Simulation summary

Pt2CoNi (space group P2/m) by PBEsol → mass per unit volume 16.17 g/cm³, mean nearest-neighbour distance 2.607 Å, a-axis lattice constant 4.492 Å, cell length b 2.669 Å, cell length c 4.639 Å, angle β between the conventional lattice vectors a and c 110.4 °
TaSiC2 (space group No. 156), P3m1 configuration, 12% heteroatomic pairs by LAK (remark: doubtful: it includes the strain energy of another functional's geometry) → formation energy from the elements -0.1 eV per atom
AlInPAs (space group No. 25), cell parameters taken from InGaPAs by PBEsol+D3(BJ) → theoretical minimum direct band gap 1.030 eV
PbBaO3 (space group No. 221), cell parameters taken from BaMoO3 by PW91 (remark: doubtful) → average DOS within approximately ±0.2 eV of the Fermi level 0.034 states/eV per atom
TaCdO3 (space group No. 221) by vdW-DF → average DOS within approximately ±0.2 eV of the Fermi level 0.417 states/eV per atom, G_VRH 60.23 GPa, Young's modulus (Voigt–Reuss–Hill average) 163.2 GPa, C11 348.5 GPa, C12 107.2 GPa, C44 36.32 GPa
HgMgNa2 (space group No. 194) by RPBE (remark: without LO-TO splitting) → top zone-centre optical mode 175 cm-1
fcc In by LDA+SOC (remark: doubtful) → average band velocity magnitude at E_F 13.76 10⁵ m/s
AlTaO4 (space group Pbcn) by mBJ → theoretical energy gap 4.6 eV
GeSiC2 (space group No. 160) by SevenNet-l3i5 (machine-learned potential) → C44 105.0 GPa
Y2Sc3N5 (space group No. 139) by HSE06+D3(BJ)-ATM → theoretical minimum direct band gap 1.135 eV
AlGa2P2N (space group No. 156), under biaxial strain of -1% in the (11-20) plane by PBEsol → strain energy per atom 2.151 meV per atom, average of the two in-plane principal stresses (tension taken as positive) -2.021 GPa
L12 SnPt3 (space group No. 221) by MACE-MPA-0 (machine-learned potential) → wavenumber of the lowest-lying optical phonon at the Brillouin zone centre (negative if imaginary) 81.45 cm-1